## Zr monomer at a close-packed step on Au(100)
r²SCAN+rVV10 results
remark: this method missed its lab check on metal adatoms; one such structure, met by chance
adsorption energy relative to the gas-phase atom after incorporation into or restructuring of the surface: -6.990 eV

## isolated Co adatom on one Pd layer pseudomorphic with Cu(100)
r²SCAN+rVV10 results
remark: this method missed its lab check on metal adatoms; the added element's arrangement is assumed; one such structure, met by chance
adsorption energy relative to the gas-phase atom after incorporation into or restructuring of the surface: -3.870 eV